First-principles data

| compound | symmetry | system | theory | remark | result |
|---|---|---|---|---|---|
| HgTl₂PbCl₄ | C2/m | under biaxial strain of -2% in the (100) plane | SevenNet-l3i5 (machine-learned potential) | - | volume 34.0 Å^3/atom |
| ScHf₄Ti | Amm2 | - | r²SCAN | - | average distance from Hf to its 12 nearest neighbors 3.133 Å |
| Ti₅Pb | Cmmm | - | r²SCAN | - | volume 18.2 Å^3/atom |
| HgGa4P4S | R3m | - | GAM | - | volume 22.0 Å^3/atom |
| CsCaBN2 | I-4m2 | - | PBEsol | - | lowest optical phonon frequency at Γ (imaginary shown as negative) -207.0 cm⁻¹ |
| CuPbSb | P2₁3 | - | MACE-MPA-0 (machine-learned potential) | - | volume 24.7 Å^3/atom |
| TiIrAs | P6̄2m | - | HSE06 | - | formation energy -0.83 eV atom⁻¹ |
| Sc₂Se₂Te | Immm | under biaxial strain of +1.5% in the (100) plane | PBEsol on HSE06 bands + spin-orbit coupling | - | orientation-averaged electron mobility at room temperature 51.41 cm2/V·s; average electron mobility μe parallel to the strain plane at room temperature 56.75 cm2/V·s; cross-plane electron mobility (normal to the strained plane, 300 K) 40.73 cm2/V·s; μh (300 K, directional average) 187.1 cm2/V·s; ⟨μh⟩ in the strained plane (300 K) 128.5 cm2/V·s; component of the hole mobility tensor normal to the strained plane at room temperature 304.3 cm2/V·s |
| BaPt₄Zn | F4̄3m | - | r²SCAN | - | formation energy -0.45 eV atom⁻¹ |
| L12 Pd₃Sn | - | under biaxial strain of +2% in the (110) plane | PBEsol | - | elastic strain energy 10.33 meV per atom; average in-plane stress (tensile positive) 5.392 GPa |
| SnPb₃C₂Ge₂ | Pmm2 | under biaxial strain of -0.8% in the (001) plane | r²SCAN | - | d_max from Sn to its first coordination shell 2.266 Å; εzz (z normal to the (001) plane) 0.826 % |
| Ta2Nb2CN | P3m1 | - | r²SCAN | - | a-axis lattice constant 3.116 Å; cell length c 9.793 Å; ρ 11.57 g/cc; mean NN distance 2.179 Å; d_min(C–first shell) 2.184 Å; d_max from C to its first coordination shell 2.198 Å |
| MgCl₂ | P6₃mc | - | r²SCAN+D3(BJ) | doubtful: two programs disagree under rev-vdW-DF2 | c-axis phonon thermal conductivity κph at room temperature 1.061 W/m·K |
| Mg₂Zn₂S₃Te | Amm2 | 1 GPa | PBEsol | - | lowest optical phonon frequency at Γ (imaginary shown as negative) 43.50 cm⁻¹ |
| SrAg2S2 | I41/amd | - | M08-SO | - | calculated bandgap energy 4.85 eV |
| CaSn₂Se₃ | Immm | [001], [010] shear strain component = +2.25% | SG4 | doubtful | relative permittivity εr (electronic contribution, averaged over directions) 18.39; static refractive index n(0) averaged over directions 4.288 |
| BaBi₂O₄ | C2/m | 6 GPa | r²SCAN+D3(BJ) | - | a-axis lattice constant 18.76 Å; lattice constant b 4.341 Å; cell length c 5.748 Å; ρ 8.788 g/cc; mean NN distance 2.136 Å; d_min(Bi–first shell) 2.011 Å |
| Na₂LaScSeS₃ | Pm | under biaxial strain of +2% in the (010) plane | PET-OMat-S (machine-learned potential) | - | volume 24.7 Å^3/atom |
| Sr₃AgPd₂Zn₃Ga₃ | Cm | - | vdW-DF2 | doubtful | mixing energy relative to SrPdZnGa and SrAgZnGa in the R3m structure 3.376 meV per atom |
| Sr₃BrCl₅ | Amm2 | - | PBEsol | - | calculated smallest valence-to-conduction band gap at the same k-point 4.848 eV |
| HfSb₂ | P4/nmm | - | PBEsol | - | average DOS within approximately ±0.2 eV of the Fermi level 0.378 states/eV per atom |
| TaRuSi | Cmcm | - | HSEsol+SOC | - | average DOS within approximately ±0.2 eV of the Fermi level 0.438 states/eV per atom |
| Co₃RhFe₂Ga₂ | Fmmm | - | HSE06 | - | mixing energy relative to Co₂FeGa and Rh₂FeGa in the P4/mmm structure -26.85 meV per atom; Poisson's ratio νH in the Hill approximation 0.244; polycrystalline longitudinal sound velocity 5.665 km s⁻¹; polycrystalline transverse sound velocity 3.295 km s⁻¹; θD^el 467.4 K |
| AgCuCdSnSe₂S₂ | P1 | - | r²SCAN+rVV10 | doubtful: the gap is so narrow that the bands may be inverted | electron effective mass m* 0.06 m0 |
| CdCrF₆ | R3̄ | - | PBEsol | - | formation energy -2.35 eV atom⁻¹ |
| FeCo2Ga | Fm-3m | - | HSE03 | without LO-TO splitting | highest optical phonon frequency at Γ 254 cm⁻¹ |
| Y₂PtO₂ | I4/mmm | - | PBEsol | doubtful | average DOS within approximately ±0.2 eV of the Fermi level 0.007 states/eV per atom |
| In₆PSb₂As₃ | C2 | - | r²SCAN | - | ρ 5.462 g/cc; mean NN distance 2.655 Å; a-axis lattice constant 6.228 Å; lattice constant b 18.63 Å; cell length c 6.226 Å; lattice angle β of the conventional cell 90.01 ° |
| ZrNi₅ | Cmmm | uniaxial strain ∥ [010]: -0.8% | HSE06 | - | average DOS within approximately ±0.2 eV of the Fermi level 0.361 states/eV per atom; elastic strain energy 0.314 meV per atom; uniaxial normal stress (compression negative) -1.053 GPa |
| La₂Ni₃Ge | R3̄m | - | r²SCAN | - | ρ 8.357 g/cc; mean NN distance 2.725 Å; a-axis lattice constant 5.431 Å; cell length c 12.29 Å; average distance from the Ni site to its 12 nearest neighbors 2.875 Å |
| Ag2Al2STe3 | C2 | - | r²SCAN | - | volume 28.1 Å^3/atom |
| MnRuCoAl | F4̄3m | - | r²SCAN | - | average DOS within approximately ±0.2 eV of the Fermi level 0.953 states/eV per atom; average Fermi velocity 1.377 10⁵ m/s; degree of spin polarisation around EF 85.03 %; VRH shear modulus G 92.38 GPa; E_VRH 240.4 GPa; C11 257.9 GPa |